{"formula": "MgZnO2 (Pmc21) with 12.5% of the Zn sites occupied by Sb (2.6×10²¹ cm⁻³)", "case": "ordered alloy host, neutral dopants in a periodic supercell, lattice fixed at undoped r2SCAN values, C_s site, without spin-orbit coupling", "xc": "DFT (r2SCAN)", "remark": "not checked against measurements; the host is distorted throughout the cell; another form is close in energy, and other methods may prefer it", "shift of the valence band edge on doping (aligned at the host's cores) [eV]": -0.111, "spectral weight kept by the valence band edge [%]": 84, "share of the valence band edge on Sb [%]": 0.2, "spin splitting of the valence band edge (minority minus majority) [eV]": 0.021}